Computed values

Ti3Pt2Zn [Pmma] was studied in r²SCAN, where its elastic shear modulus equals 82 GPa and its tensile modulus equals 212 GPa.